[HSE06 ΔSCF] amorphous HfO2 on amorphous InGaZn4O7, O atom (bonded to 2 Zn at 2.04 to 2.12 Å, 1 Hf at 2.06 Å and 1 In at 2.34 Å; 2.3 Å from the defect's centre; 1.0 Å into the amorphous InGaZn4O7 from the interface) at an O vacancy (charge 0; 0.6 Å into the amorphous InGaZn4O7 from the interface) in a stack (remark: atoms' shifts narrowly missed their lab check; one small model of the interface): O 1s core-level shift with respect to the mean binding energy in the interior of a-InGaZn4O7 without the defect = -0.74 eV
[PBEsol ΔSCF on r²SCAN geometries] GaP, defect pair of an O atom occupying a P lattice site and an O atom occupying a P lattice site, charge -2, atom: O with 3 Ga at 1.88 to 2.01 Å, part of the defect (remark: such values missed their lab check; one k-point can split like atoms by about 0.3 eV): O 1s core-level binding energy shift relative to substitutional O on the P site in charge state +1 = -1.90 eV
[r²SCAN ΔSCF] amorphous 4:1:1 indium-gallium-zinc oxide, hydroxyl's O at interstitial H (charge +1) (remark: a learned potential made the glass; without the cell's charged background, about 0.2 eV higher per unit of positive charge; some sites aren't minima in HSE06; some sites include a lasting rearrangement of the glass): average O 1s chemical shift from the mean oxygen binding energy in the defect-free film (30 sites) = 1.56 eV, O 1s core-level binding energy shift relative to the O average in the defect-free film (minimum over 30 sites) = 0.81 eV, XPS binding-energy shift of O 1s from the oxygen average in the defect-free film (highest value among 30 sites) = 2.37 eV, mean O 1s core-level binding-energy shift over the 4 sites bonded to 2 In (relative to the O mean in the defect-free film) = 1.05 eV, average O 1s binding energy of the 4 sites bonded to 2 In and 1 Ga minus the average for O in the defect-free film = 1.64 eV, average O 1s binding energy of the 6 sites bonded to 2 In and 1 Zn minus the average for O in the defect-free film = 1.60 eV
[HSE06 ΔSCF on r²SCAN geometries] ordered Hf0.5Zr0.5O2 in Pc, defect pair of a La atom occupying a Zr lattice site and a Sr atom occupying a Hf lattice site, polar orthorhombic phase, Hf and Zr in alternate (001) planes, charge -1, atom: O with 1 O at 1.49 Å, 1 Hf at 2.10 Å, 1 Sr at 2.40 Å, 1 La at 2.53 Å and 1 Zr at 2.56 Å, 2.4 Å from the defect (remark: such values missed their lab check): ΔEB(O 1s) relative to the same site in the perfect lattice = 2.78 eV, O 1s core-level shift with respect to the site-averaged pristine bulk value = 2.54 eV
[r²SCAN ΔSCF on HSE06 geometries] monoclinic HfO2(001) on amorphous SiO2, O atom (bonded to 2 Si at 1.59 to 1.60 Å with an angle of 155°; 2.5 Å from the defect's centre; 2.1 Å into the amorphous SiO2 from the interface) at interstitial H (charge -1; 4.1 Å into the amorphous SiO2 from the interface) in a stack (remark: atoms' shifts narrowly missed their lab check; one small model of the interface; includes this model's interface dipole): shift in the oxygen 1s binding energy from its average in the interior of the monoclinic HfO2 in the structure without the defect = 1.05 eV
[HSE06 ΔSCF on r²SCAN geometries] amorphous Ga-Zn-O with Ga:Zn = 1:5, O atom (of a hydroxyl; neighbours Zn at 2.01 Å (which has 4 O), Zn at 2.06 Å (4 O), Zn at 2.10 Å (4 O); H at 0.968 Å; 0.97 Å from the defect) at interstitial H (charge +1; as a hydroxyl; nearest metals Zn at 2.6 Å, Zn at 2.6 Å, Zn at 2.7 Å, Zn at 3.1 Å and Ga at 3.4 Å) (remark: a learned potential made the glass; includes a lasting rearrangement of the glass; without the cell's charged background, about 0.2 eV higher per unit of positive charge): XPS chemical shift ΔEb of the O 1s level relative to its mean in the defect-free film = 1.64 eV
[HSE06 ΔSCF on r²SCAN+rVV10 geometries] amorphous SiO2 with surface densities of 2.1 OSi(CH3)3 and 2.1 OH per nm², O atom (in C5H8O2; bonded to C, and to Si of the surface; accepting an H bond from O) of reacted acetylacetone (enol) (turned into C6H11O2 (with CH3 from the slab, on Si)), surface concentration Γ = 0.69 nm⁻² (remark: not checked against measurements; one small patch, and a learned potential made the glass; the surface is metastable, as it has a lower form; other products may be lower): ΔBE(O 1s) relative to gas-phase acacH (O bonded to C) = -0.58 eV
[r²SCAN ΔSCF on HSE06 geometries] amorphous Al2O3 on β-Ga2O3(-201), O atom (bonded to 2 Al at 1.85 to 1.93 Å and 2 Ga at 2.09 to 2.23 Å; 2.7 Å from the defect's centre; 1.2 Å into the amorphous Al2O3 from the interface) at interstitial H (charge +1; 0.1 Å into the amorphous Al2O3 from the interface) in a stack (remark: atoms' shifts narrowly missed their lab check; one small model of the interface; the glass has partly ordered): O 1s core-level shift relative to the same atom in the defect-free structure = 0.67 eV
[r²SCAN ΔSCF] amorphous In-Ga oxide (In:Ga = 2:1), O atom (neighbours Ga at 1.99 Å (which has 6 O), In at 2.22 Å (4 O), In at 2.23 Å (6 O), In at 2.36 Å (4 O); 2.64 Å from the defect) at interstitial H (charge -1; as H on metal; nearest metals In at 1.8 Å, In at 2.0 Å, Ga at 2.4 Å, Ga at 3.3 Å and Ga at 3.6 Å) (remark: not checked against measurements; a learned potential made the glass; usually not the lowest form at this charge; without the cell's charged background, about 0.2 eV higher per unit of positive charge): XPS chemical shift ΔEb of the O 1s level relative to its mean in the defect-free film = -0.75 eV
[PBEsol ΔSCF on HSE06+D3(BJ) geometries] amorphous HfO2 on monolayer WSe2, O atom (bonded to 2 Hf at 1.92 to 2.00 Å with an angle of 102°; 3.3 Å from the defect's centre; 1.4 Å into the amorphous HfO2 from the interface) at an O vacancy with added H (charge +1; 1.9 Å into the amorphous HfO2 from the interface) in a stack (remark: atoms' shifts narrowly missed their lab check; one small model of the interface): O 1s core-level shift relative to the same atom in the defect-free structure = 0.12 eV, O 1s initial-state shift referenced to the same atom without the defect = 0.16 eV, screening part of the defect-induced O 1s core-level shift (same atom, with vs. without the defect) = -0.04 eV
[r²SCAN ΔSCF on r²SCAN+rVV10 geometries] bare hexagonal La2O3(0001), O atom (bonded to C, and to La of the surface; accepting an H bond from O) of intact adsorbed hexafluoroacetylacetone (enol), coverage 0.83 per nm² (remark: its lab check passed, but had no case like this; the substrate's O line converged slowly; a little less sure, as it converged slowly): ΔBE(O 1s) vs. the substrate peak = 2.79 eV, final-state contribution to the O 1s core-level shift relative to the substrate peak = 1.22 eV
[PBEsol ΔSCF on HSE06 geometries] amorphous HfO2 on an amorphous InGaZnO4 substrate, O atom (bonded to 1 H at 0.97 Å and 2 Hf at 2.23 to 2.25 Å; bonded to the added H; at the interface) at interstitial H (charge +1; 0.4 Å into the amorphous HfO2 from the interface) in a stack (remark: atoms' shifts narrowly missed their lab check; one small model of the interface; includes a wider rearrangement of the stack): core-level O 1s binding-energy shift (relative to the mean line inside the atom's own layer without the defect) = 1.42 eV, initial-state part of the O 1s shift (relative to the mean line inside the atom's own layer without the defect) = 0.81 eV, final-state (screening) part of the O 1s shift (relative to the mean line inside the atom's own layer without the defect) = 0.61 eV
[HSE06 ΔSCF on r²SCAN geometries] amorphous Ga-Zn oxide (Ga:Zn = 2:1), O atom (neighbours Ga at 1.87 Å (which has 4 O), Ga at 1.89 Å (4 O), Ga at 2.04 Å (5 O); 3.32 Å from the defect) at an O vacancy with one H 2.5 Å away (charge -1; as H on metal; the missing O was bonded to 2 Ga and 2 Zn; the metals nearest to the vacant site are Zn at 1.6 Å, Ga at 2.1 Å, Ga at 2.2 Å, Zn at 2.4 Å and Ga at 3.6 Å) (remark: not checked against measurements; a learned potential made the glass; metals trap two of the electrons; without the cell's charged background, about 0.2 eV higher per unit of positive charge): XPS chemical shift ΔEb of the O 1s level relative to its mean in the defect-free film = 0.07 eV
[PBEsol ΔSCF on HSE06+D3(BJ) geometries] amorphous Al2O3 on monolayer WSe2, O atom (bonded to 2 Al at 1.74 to 1.84 Å with an angle of 106°; 0.0 Å from the defect's centre; 1.4 Å into the amorphous Al2O3 from the interface) at an O dangling bond (backed by one Al) (charge -1; 1.4 Å into the amorphous Al2O3 from the interface) in a stack (remark: atoms' shifts narrowly missed their lab check; one small model of the interface; includes a wider rearrangement of the stack; a bond of the stack has broken): O 1s core-level shift with respect to the mean binding energy in the interior of a-Al2O3 without the defect = -2.15 eV, O 1s ΔBE (initial-state part, ref. mean BE inside a-Al2O3 without the defect) = -1.67 eV, final-state contribution to the O 1s core-level shift relative to the mean line inside defect-free amorphous Al2O3 = -0.48 eV
[HSE06 ΔSCF on r²SCAN geometries] amorphous 1:1:4 indium-gallium-zinc oxide, O atom (of those within 4 Å) whose 1s level changes most at interstitial H (charge -1) (remark: not checked against measurements; a learned potential made the glass; without the cell's charged background, about 0.2 eV higher per unit of positive charge; some sites include a lasting rearrangement of the glass; most sites probably have a lower form): average O 1s binding energy of the 5 sites bonded to 1 In and 3 Zn minus the average for O in the defect-free film = -0.52 eV
[r²SCAN ΔSCF] amorphous 1:3:6 indium-gallium-zinc oxide, O atom (neighbours Ga at 1.78 Å (which has 4 O), Zn at 1.96 Å (3 O), In at 2.12 Å (5 O); 2.52 Å from the defect) at an O vacancy with one H 2.4 Å away (charge -1; as H on metal; the missing O was bonded to 2 In, 1 Ga and 1 Zn; the metals nearest to the vacant site are In at 1.7 Å, Ga at 1.9 Å, Zn at 2.3 Å, In at 2.6 Å and Zn at 3.4 Å) (remark: not checked against measurements; a learned potential made the glass; it may ionize in a larger cell; metals trap two of the electrons, and in HSE06 such forms are almost never as stable as charge +1; without the cell's charged background, about 0.2 eV higher per unit of positive charge): XPS chemical shift ΔEb of the O 1s level relative to its mean in the defect-free film = -0.28 eV
[r²SCAN ΔSCF] amorphous In-Ga-O with In:Ga = 3:1, O atom (neighbours Ga at 1.93 Å (which has 4 O), In at 2.14 Å (4 O), Ga at 2.22 Å (5 O), In at 2.24 Å (5 O)), undefected host, quenched structure no. 7 (remark: not checked against measurements; a learned potential made the glass): XPS chemical shift ΔEb of the O 1s level relative to its mean in the defect-free film = 0.50 eV
[HSE06 ΔSCF] orthorhombic Hf0.5Zr0.5O2(100) on amorphous SiO2, O atom (bonded to 3 Si at 1.80 to 1.86 Å; 4.7 Å from the defect's centre; 4.7 Å into the amorphous SiO2 from the other interface) at an O vacancy (charge +2; 4.6 Å into the amorphous SiO2 from the interface) in a stack (remark: atoms' shifts narrowly missed their lab check; one small model of the interface; the alloy is an ordered stand-in; atoms move off their sites; not converged with the cell's size): O 1s core-level shift relative to the same atom in the defect-free structure = 2.71 eV
[r²SCAN ΔSCF] ZrSiO4 in I41/amd, F on O's site next to a vacancy of O, charge -1, atom: O with 1 Si at 1.60 Å and 2 Zr at 2.04 to 2.70 Å, 4.2 Å from the defect (remark: such values missed their lab check): O 1s core-electron binding energy shift (ΔCEBE) relative to the pristine lattice = -0.88 eV, O 1s initial-state CLS vs. defect-free bulk = -0.84 eV, final-state contribution to the O 1s core-level shift relative to the perfect crystal = -0.04 eV
[LAK ΔSCF on r²SCAN geometries] amorphous 10:1:1 indium-gallium-zinc oxide, O atom (of a hydroxyl; neighbours In at 2.14 Å (which has 5 O), In at 2.17 Å (6 O); H at 0.966 Å; 0.97 Å from the defect) at interstitial H (charge +1; as a hydroxyl; nearest metals In at 2.8 Å, Zn at 2.8 Å, In at 2.9 Å, Ga at 3.4 Å and In at 3.7 Å) (remark: a learned potential made the glass; includes a lasting rearrangement of the glass; without the cell's charged background, about 0.2 eV higher per unit of positive charge): XPS chemical shift ΔEb of the O 1s level relative to its mean in the defect-free film = 1.51 eV
[PBEsol ΔSCF on HSE06 geometries] HfO2 on Si(001), O atom (bonded to 3 Hf at 2.00 to 2.17 Å; 3.5 Å from the defect's centre; 2.9 Å into the amorphous HfO2 from the interface) at an O vacancy with added H (charge +3; 0.5 Å into the amorphous HfO2 from the interface) in a stack (remark: atoms' shifts narrowly missed their lab check; one small model of the interface; includes a wider rearrangement of the stack; atoms move off their sites; the passivant doesn't stay bonded at the defect): O 1s core-level shift with respect to the mean binding energy in the interior of a-HfO2 without the defect = 0.31 eV, O 1s ΔBE (initial-state part, ref. mean BE inside a-HfO2 without the defect) = 0.41 eV, final-state contribution to the O 1s core-level shift relative to the mean line inside defect-free amorphous HfO2 = -0.10 eV
[HSE06 ΔSCF] amorphous ZrO2 on amorphous Al2O3, O atom (bonded to 1 Al at 1.77 Å and 2 Zr at 1.96 to 2.62 Å; 1.5 Å from the defect's centre; 0.3 Å into the amorphous ZrO2 from the interface) at an O vacancy (charge +2; 1.1 Å into the amorphous Al2O3 from the interface) in a stack (remark: atoms' shifts narrowly missed their lab check; one small model of the interface): O 1s core-level shift with respect to the mean binding energy in the interior of a-ZrO2 without the defect = 0.99 eV
[PBEsol ΔSCF on r²SCAN+rVV10 geometries] fluorinated (111) face of bixbyite-structured Y2O3 carrying 3.1 bridging fluorine atoms per square nanometer, O atom (in C5HF6O2; bonded to C, and to Y of the surface; one of 2 alike) of reacted hexafluoroacetylacetone (enol) (split into C5HF6O2 (on Y) and H (on O)), surface concentration Γ = 0.52 nm⁻² (remark: not checked against measurements; other products may be lower; less sure, as electrons probably drifted into a level that the hole pulls down): O 1s XPS binding-energy shift relative to O bonded to C in gaseous 1,1,1,5,5,5-hexafluoro-2,4-pentanedione = -1.94 eV
[LAK ΔSCF on r²SCAN geometries] sandwich of m-phase HfO2(010) between tungsten (110) slabs (oxygen content raised by 5.6 atoms per nm²), O atom (bonded to 2 Hf at 1.95 to 1.99 Å and 1 W at 2.15 Å; 2.0 Å from the defect's centre; 2.2 Å into the monoclinic HfO2(010) from the electrode's outer plane) at an O vacancy (3.9 Å into the monoclinic HfO2(010) from the electrode's outer plane) in a stack (remark: atoms' shifts narrowly missed their lab check; one small model of the interface; includes a wider rearrangement of the stack): O 1s core-level shift relative to the same atom in the defect-free structure = 0.20 eV
[r²SCAN ΔSCF] amorphous 2:3:1 indium-gallium-zinc oxide, O atom (of a hydroxyl; neighbours Zn at 2.02 Å (which has 4 O), In at 2.19 Å (6 O), In at 2.25 Å (6 O); H at 1.017 Å; 1.02 Å from the defect) at interstitial H (charge +1; as a hydroxyl; nearest metals Ga at 2.5 Å, In at 2.6 Å, Zn at 2.7 Å, In at 2.8 Å and Ga at 2.8 Å) (remark: a learned potential made the glass; without the cell's charged background, about 0.2 eV higher per unit of positive charge): XPS chemical shift ΔEb of the O 1s level relative to its mean in the defect-free film = 1.16 eV
[r²SCAN ΔSCF on r²SCAN+rVV10 geometries] a-HfO2 functionalized with OH at 6.7 groups/nm², O atom (in CH4AlO; bonded to H and Al, and to Hf of the surface; accepting an H bond from O, donating an H bond to O) of the adsorbed product of the step O-AlMe2* + H2O → O-AlMe(OH)* + CH4 (earlier: AlMe3 monomer binds at O-H and loses Me as CH4), surface concentration Γ = 0.84 nm⁻² (remark: not checked against measurements; one small patch, and a learned potential made the glass; the product may have lower forms): O 1s BE shift from O with 2 bonded H neighbors in H2O vapor = -3.39 eV, O 1s initial-state shift vs. O bound to 2 H in H2O(g) = -0.30 eV, final-state contribution to the O 1s core-level shift relative to O bonded to 2 H in gas-phase H2O = -3.09 eV
[HSE06 ΔSCF on r²SCAN geometries] amorphous 1:2:1 indium-gallium-zinc oxide, O atom (neighbours Ga at 1.86 Å (which has 4 O), Zn at 1.96 Å (4 O), Ga at 2.02 Å (5 O), In at 2.46 Å (5 O); 2.75 Å from the defect) at an O vacancy holding one H (charge -1; as H on metal; the missing O was bonded to 1 In and 2 Ga; nearest metals Ga at 1.9 Å, In at 2.0 Å, Ga at 2.5 Å, Zn at 2.7 Å and In at 3.1 Å) (remark: not checked against measurements; a learned potential made the glass; metals trap two of the electrons, and in HSE06 such forms are almost never as stable as charge +1; includes a lasting rearrangement of the glass; without the cell's charged background, about 0.2 eV higher per unit of positive charge): XPS chemical shift ΔEb of the O 1s level relative to its mean in the defect-free film = 0.07 eV
[PBEsol ΔSCF on HSE06 geometries] (001)Si/Al2O3 structure, O atom (bonded to 3 Al at 1.79 to 1.98 Å; 2.0 Å from the defect's centre; 2.5 Å into the amorphous Al2O3 from the interface) at an O vacancy (charge +2; 3.8 Å into the amorphous Al2O3 from the interface) in a stack (remark: atoms' shifts narrowly missed their lab check; one small model of the interface; includes a wider rearrangement of the stack; an unsure alignment; a final state kept from drawing electrons into an empty level): O 1s core-level shift relative to the same atom in the defect-free structure = 0.50 eV, O 1s initial-state shift referenced to the same atom without the defect = 0.74 eV, screening part of the defect-induced O 1s core-level shift (same atom, with vs. without the defect) = -0.24 eV
[LAK ΔSCF on r²SCAN geometries] amorphous In-Ga-Zn oxide (In:Ga:Zn = 2:1:2), O atom (neighbours Zn at 1.95 Å (which has 4 O), Ga at 2.15 Å (5 O), In at 2.18 Å (6 O), In at 2.24 Å (6 O); 3.5 Å from the defect) at an O vacancy (charge 0; the missing O was bonded to 2 Ga and 1 Zn; nearest metals Ga at 1.3 Å, Zn at 1.9 Å, Ga at 2.7 Å, Zn at 2.8 Å and In at 3.4 Å) (remark: not checked against measurements; a learned potential made the glass; includes a lasting rearrangement of the glass): XPS chemical shift ΔEb of the O 1s level relative to its mean in the defect-free film = -0.02 eV
[PBEsol ΔSCF on r²SCAN+rVV10 geometries] hydroxyl-covered (0001) face of alpha-Al2O3 bearing 15.3 bridged OH groups per square nanometre, O atom (in AlHO; bonded to H and Al) of the adsorbed product of the step (O)2AlCl* + H2O → (O)2Al(OH)* + HCl (earlier: AlCl3 monomer binds at O-H and loses Cl as HCl, then the grafted group loses Cl as HCl to another O-H), surface concentration Γ = 0.73 nm⁻² (remark: not checked against measurements; the product may have lower forms): O 1s BE shift from O with 2 bonded H neighbors in H2O vapor = -4.40 eV
[r²SCAN ΔSCF] α-quartz GeO2 in P3121, Hf on Ge's site next to P on Ge's site, charge +1, atom: O with 1 P at 1.52 Å and 1 Hf at 2.01 Å, 1.5 Å from the defect (remark: such values missed their lab check): O 1s core-electron binding energy shift (ΔCEBE) relative to the pristine lattice = 1.53 eV, O 1s initial-state CLS vs. defect-free bulk = 1.03 eV, final-state contribution to the O 1s core-level shift relative to the perfect crystal = 0.50 eV
[r²SCAN ΔSCF on r²SCAN+rVV10 geometries] NH2/H-terminated GaN(10-10) (one NH2 on each top-layer Ga, one H on each top-layer N), O atom (in CO; bonded to C; accepting an H bond from N) of reacted CO (turned into CH2NO (with NH2 from the slab, on Ga)), surface concentration Γ = 1.01 nm⁻² (remark: not checked against measurements; other products may be lower): O 1s core-electron binding energy shift (ΔCEBE) relative to O bound to C in an isolated CO molecule = -7.29 eV, initial-state contribution to the oxygen 1s chemical shift from oxygen bonded to carbon in CO vapour = -3.82 eV, core-hole screening part of the O 1s CLS relative to O bonded to C in an isolated CO molecule = -3.47 eV